According to r2SCAN+rVV10, an Os_Fe center in trigonal Ba3RuFe2O9 [P-3m1, no. 164] (on 1 of 4 sublattice sites) has an energy of substitution of 0.64 eV.
According to hybrid DFT (HSE06), an Y_Ti center in rutile TiO2 (on 1 of 8 sublattice sites) (remark: doubtful: a missing or small moment may come from starting with too little spin, or none) has an energy of substitution of 2.57 eV.
At the DFT (PBEsol) level, an Al_Zn center in tetragonal NbPd5Zn [P4/mmm, no. 123] (on 1 of 4 sublattice sites) shows an energy of substitution of -1.31 eV.
According to MACE-MPA-0 (machine-learned potential), Cu substituting for Pd in Pt5Pd3 [R-3m] (1 in 12) has an energy of substitution of -0.34 eV.
According to DFT (r2SCAN), an Al_Ge center in triclinic YMnGeO5 [P-1, no. 2] (on 1 of 4 sublattice sites) has an energy of substitution of -2.98 eV.
At the PET-MAD-S 1.6 (machine-learned potential) level, a N_Te center in rock-salt SnTe [Fm-3m, no. 225] (on 1 of 16 sublattice sites) shows an energy of substitution of 1.98 eV.
According to DFT (PBEsol), a Sb_Pb center in cubic TiPdPb [F-43m, no. 216] (on 1 of 8 sublattice sites) has an energy of substitution of -0.70 eV.
According to hybrid DFT (HSE06), Cl substituting for O (4-fold site) in CaIrO3 [Cmcm] (1 in 18) has an energy of substitution of 2.42 eV.
At the hybrid DFT (HSE06) level, a Li_Zn center in trigonal BaMgZn2Ga2 [P-3m1, no. 164] (on 1 of 18 sublattice sites) shows an energy of substitution of 0.12 eV.
At the vdW-DF-cx level, a Na_Li center (site 2 of 2) in monoclinic Li2LaYTe4 [P2/m, no. 10] (on 1 of 8 sublattice sites) (remark: doubtful: it includes the strain energy of another functional's geometry) shows an energy of substitution of 0.07 eV.
According to DFT (r2SCAN), a Be_Ga center in tetragonal Ga2S2Te [I41md, no. 109] (on 1 of 16 sublattice sites) has an energy of substitution of 0.73 eV.
According to DFT (PBEsol), an Au_Ni center in tetragonal RhNi2Zn3 [P4/mmm, no. 123] (on 1 of 8 sublattice sites) has an energy of substitution of 0.23 eV.
According to DFT (r2SCAN), a C_Ge center in tetragonal GeS2 [I-42d, no. 122] (on 1 of 10 sublattice sites) has an energy of substitution of 3.05 eV.
At the DFT (PBEsol) level, a Mo_W center in cubic Ba2ZnWO6 [Fm-3m, no. 225] (on 1 of 4 sublattice sites) shows an energy of substitution of 0.87 eV.
At the WC level, a Sn_In center in cubic AuCu4In [F-43m, no. 216] (on 1 of 4 sublattice sites) (remark: doubtful: it includes the strain energy of another functional's geometry) shows an energy of substitution of 0.07 eV.
According to DFT (PBEsol), As substituting for Cu in NiAs-type SnCu [P63/mmc] (1 in 16) has an energy of substitution of 0.78 eV.
According to DFT (r2SCAN), a Fe_Cu center (6-fold site) in rhombohedral Co3Cu3S8 [R-3m, no. 166] (on 1 of 6 sublattice sites) (remark: doubtful) has an energy of substitution of -1.16 eV.
According to DFT (PBEsol), a Ge_Zn center in chalcopyrite ZnSiAs2 [I-42d, no. 122] (on 1 of 10 sublattice sites) has an energy of substitution of 1.97 eV.
According to vdW-DF-cx, a Ni_Cu center (site 1 of 4) in trigonal PdAu2Cu4Sn5 [P3m1, no. 156] (on 1 of 12 sublattice sites) (remark: doubtful: it includes the strain energy of another functional's geometry) has an energy of substitution of -0.57 eV.
At the optB86b-vdW level, a Re_Hf center in B1 HfN (on 1 of 16 sublattice sites) (remark: doubtful: it includes the strain energy of another functional's geometry) shows an energy of substitution of 4.87 eV.
According to hybrid DFT (HSE06), a Ru_Rh center in tetragonal ordered RhGa0.25Al0.75 [P4/mmm, no. 123] (on 1 of 16 sublattice sites) has an energy of substitution of 0.30 eV.
According to r2SCAN+rVV10, a Se_O center (site 1 of 3) in γ-Ti3O5 (on 1 of 20 sublattice sites) has an energy of substitution of 5.83 eV.
According to DFT (r2SCAN), a Ga_Si center (site 5 of 5) in triclinic CaSi2O5 (on 1 of 8 sublattice sites) has an energy of substitution of 5.14 eV.
At the OFR2 level, an I_Se center (site 2 of 4) in 4Hc-TaSe2 (on 1 of 24 sublattice sites) (remark: doubtful: it includes the strain energy of another functional's geometry) shows an energy of substitution of 0.17 eV.